Simulation summary

Crystal, Symmetry, Functional, Volume [Å³ per atom]
K2As2P, Fmmm, r2SCAN+rVV10, 30
CaYAgS3, Cmcm, r2SCAN, 22